formula  space group  method  n∞  clamped-ion dielectric permittivity ε(∞)  real part of the complex refractive index at 589 nm  birefringence Δn at long wavelengths  double refraction for 589 nm light  photon energy at which the direct absorption coefficient reaches 1 μm⁻¹ [eV]
monoclinic K3Bi2ScSe6  C2/m  r²SCAN shifted to the HSE06 gap + spin-orbit coupling  2.92  8.52  4.40  0.439  1.673  1.98